r2SCAN predicts that a Zn atom (bonded to 4 O; 3.07 Å from the defect) at interstitial H (charge -1; as H on metal; nearest metals Zn at 1.6 Å, Zn at 1.7 Å, Ga at 2.7 Å, Zn at 3.1 Å and In at 3.1 Å) in amorphous InGaZnO4 of low density (5.24 g/cm³) (remark: such values missed their lab check; a learned potential made the glass; usually not the lowest form at this charge) has a nuclear quadrupole coupling constant C_Q of ⁶⁷Zn of 6.6 MHz and a quadrupolar asymmetry parameter ηQ of 0.12.